Calculated properties

ZnSe (zinc selenide), Re-on-Zn substitution / hybrid DFT (HSE06) / shortest Re–Se bond length, q = +2 2.39 Å / displacement of Re from the lattice site in charge state +2 0.05 Å / shortest Re–Se bond length, q = +1 2.41 Å / displacement of Re from the lattice site in charge state +1 0.04 Å / shortest Re–Se bond length, q = 0 2.55 Å / displacement of Re from the lattice site in charge state 0 0.02 Å